Computed values

| compound | symmetry | case | theory | frequency of the lowest Γ-point optical mode (negative values denote imaginary frequencies) [cm-1] |
|---|---|---|---|---|
| ordered Ba0.5Sr0.5LaPt4 | Immm, #71 | - | PET-MAD-S 1.6 (machine-learned potential) | 36.18 |
| hcp Co | P63/mmc | +1% uniaxial strain along [1-100] | EAM (force field) | 162.5 |
| Ta3Nb3As3Sb2P | C2 | - | vdW-DF2 | 72.61 |
| Cu3Co4Ge2 | P-3m1 | - | r2SCAN | 94.61 |
| Mg2YAs2 | P-3m1 | - | HSE06 | 128.4 |
| NbTaHfC2 | Imm2, #44 | -2% (001) biaxial strain | MACE-MPA-0 (machine-learned potential) | 116.6 |
| CuAl2Mo | Pmmm, #47 | - | PBEsol | 123.4 |
| dhcp palladium | - | uniaxially strained by +1.6% along [11-20] | PBEsol | 54.64 |